First-principles data

SevenNet-l3i5 (machine-learned potential) gives monoclinic Mg3Zn3W2N8 [Pm] (+3% biaxial strain in the (001) plane) a strain energy per atom of 12.58 meV/atom and a ⟨σ∥⟩ (tension positive) of 5.116 GPa.

PET-OMat-S (machine-learned potential) predicts that InGa4P2Sb3 [R3m] (-0.75% biaxial strain in the (0001) plane) has a strain energy per atom of 1.078 meV/atom and a ⟨σ∥⟩ (tension positive) of -0.873 GPa.

PET-OMat-S (machine-learned potential) predicts that MgZnSn2O6 [R3] (+2% biaxial strain in the (0001) plane, other dimensions held) has a strain energy per atom of 10.88 meV/atom and a ⟨σ∥⟩ (tension positive) of 7.045 GPa.

SevenNet-l3i5 (machine-learned potential) gives In4AlGa3P6As2 [Pm] (-2.4% biaxial strain in the (001) plane) a strain energy per atom of 10.91 meV/atom and a ⟨σ∥⟩ (tension positive) of -3.043 GPa.

PBEsol gives monoclinic Sn3GeSi2N8 [Pm] (-2.4% biaxial strain in the (001) plane) a strain energy per atom of 12.50 meV/atom and a ⟨σ∥⟩ (tension positive) of -6.228 GPa.

MS2 predicts that zinc-blende ZnS [F-43m] (+1% biaxial strain in the (111) plane) has a strain energy per atom of 1.553 meV/atom and a ⟨σ∥⟩ (tension positive) of 1.541 GPa.

r2SCAN gives PbSnSTe [Pmm2] (+0.5% biaxial strain in the (001) plane) a strain energy per atom of 0.379 meV/atom and a ⟨σ∥⟩ (tension positive) of 0.407 GPa.

PET-OMat-S+D3(BJ) (machine-learned potential) predicts that BaNCSCl [P21/m] (+3% uniaxial strain along [010]) has a strain energy per atom of 1.475 meV/atom and a σ (uniaxial, tension positive) of 0.716 GPa.

PBEsol gives orthorhombic Ba3ZrTi2O9 [Pmm2] (-2.4% uniaxial strain along [010]) a strain energy per atom of 6.389 meV/atom and a σ (uniaxial, tension positive) of -6.214 GPa.

LDA gives rhombohedral Pb5SeTe4 [R-3m] (-3% uniaxial strain along [11-20]) a strain energy per atom of 5.239 meV/atom and a σ (uniaxial, tension positive) of -1.800 GPa.

GFN1-xTB (tight binding) gives monoclinic CoNiSi4 [C2/m] (+6.75% shear strain between [010] and [001]) a strain energy per atom of 6.917 meV/atom and a shearing stress of 2.421 GPa.

MACE-MPA-0 (machine-learned potential) predicts that rhombohedral TiSi6C7 [R3m] (+1.5% biaxial strain in the (0001) plane) has a strain energy per atom of 7.445 meV/atom and a ⟨σ∥⟩ (tension positive) of 7.114 GPa.

PBE+D3(BJ) predicts that tetradymite-type Sb2SeTe2 [R-3m] (+1.2% uniaxial strain along [0001]) has a strain energy per atom of 0.442 meV/atom and a σ (uniaxial, tension positive) of 0.408 GPa.

PBE gives monoclinic ZrSi2N4 [Pm] (-1.2% uniaxial strain along [010]) a strain energy per atom of 1.768 meV/atom and a σ (uniaxial, tension positive) of -3.850 GPa.

GFN1-xTB (tight binding) gives InN (-3.6% biaxial strain in the (11-20) plane) a strain energy per atom of 18.51 meV/atom and a ⟨σ∥⟩ (tension positive) of -4.807 GPa.

GFN1-xTB (tight binding) gives trigonal SnSi3 [P3m1] (+1.2% uniaxial strain along [1-100]) a strain energy per atom of 0.948 meV/atom and a σ (uniaxial, tension positive) of 1.075 GPa.

SevenNet-0+D3(BJ) (machine-learned potential) predicts that tetragonal Cs2AgScCl6 [P4/mmm] (+1.5% biaxial strain in the (001) plane) has a strain energy per atom of 2.600 meV/atom and a ⟨σ∥⟩ (tension positive) of 0.927 GPa.

SevenNet-0+D3(BJ) (machine-learned potential) gives monoclinic Ga3AlO6 [Cm] (-2% uniaxial strain along [001]) a strain energy per atom of 2.677 meV/atom and a σ (uniaxial, tension positive) of -4.154 GPa.

optB86b-vdW predicts that a 2D sheet of InGaS2 (-0.5% biaxial strain in its plane) has a strain energy per atom of 0.558 meV/atom and an average in-plane stress σ2D (+ tensile, − compressive) of -0.461 N/m.

MACE-MPA-0 (machine-learned potential) gives rutile FeF2 [P4_2/mnm] (+2% biaxial strain in the (001) plane, other dimensions held) a strain energy per atom of 5.946 meV/atom and a ⟨σ∥⟩ (tension positive) of 3.389 GPa.

MACE-MPA-0+D3(BJ) (machine-learned potential) gives monoclinic Cd2SnZnO4 [Pm] (+2.4% biaxial strain in the (001) plane, other dimensions held) a strain energy per atom of 10.18 meV/atom and a ⟨σ∥⟩ (tension positive) of 4.233 GPa.

PBE+D3 gives CaMgCl4 [C2/m] (+2% uniaxial strain along [010], other dimensions held) a strain energy per atom of 1.634 meV/atom and a σ (uniaxial, tension positive) of 1.019 GPa.

MACE-MPA-0+D3(BJ) (machine-learned potential) predicts that orthorhombic BaCaTi2O6 [Imm2] (+2% biaxial strain in the (001) plane, other dimensions held) has a strain energy per atom of 11.91 meV/atom and a ⟨σ∥⟩ (tension positive) of 5.991 GPa.

PET-MAD-S 1.6 (machine-learned potential) predicts that WTi3Si4 [Pmm2] (-1% uniaxial strain along [001]) has a strain energy per atom of 0.609 meV/atom and a σ (uniaxial, tension positive) of -0.920 GPa.

PET-MAD-S 1.6 (machine-learned potential) gives WMoN2 [P63/mmc] (-0.8% biaxial strain in the (0001) plane) a strain energy per atom of 2.323 meV/atom and a ⟨σ∥⟩ (tension positive) of -4.773 GPa.

SevenNet-l3i5 (machine-learned potential) gives a 2D sheet of Ge2SSe (+2% biaxial strain in its plane) a strain energy per atom of 3.749 meV/atom and an average in-plane stress σ2D (+ tensile, − compressive) of 0.688 N/m.

PBE+D3(BJ) predicts that trigonal InGa3TeSe3 [P3m1] (+1% biaxial strain in the (0001) plane) has a strain energy per atom of 1.391 meV/atom and a ⟨σ∥⟩ (tension positive) of 0.870 GPa.

LDA predicts that monoclinic SnSi4Ge5 [Cm] (+1.5% uniaxial strain along [001]) has a strain energy per atom of 2.398 meV/atom and a σ (uniaxial, tension positive) of 2.351 GPa.

PBE predicts that orthorhombic Sc5InN6 [Cmmm] (+0.75% biaxial strain in the (100) plane) has a strain energy per atom of 1.449 meV/atom and a ⟨σ∥⟩ (tension positive) of 2.764 GPa.

SevenNet-l3i5 (machine-learned potential) gives ZnGeCSe [I212121] (+3% biaxial strain in the (100) plane) a strain energy per atom of 10.08 meV/atom and a ⟨σ∥⟩ (tension positive) of 3.010 GPa.

MEAM (force field) gives rock-salt TiN [Fm-3m] (-1% biaxial strain in the (110) plane) a strain energy per atom of 3.523 meV/atom and a ⟨σ∥⟩ (tension positive) of -6.014 GPa.

Stillinger-Weber (force field) predicts that CdHgSTe [P3m1] (-1.2% uniaxial strain along [0001]) has a strain energy per atom of 0.892 meV/atom and a σ (uniaxial, tension positive) of -0.818 GPa.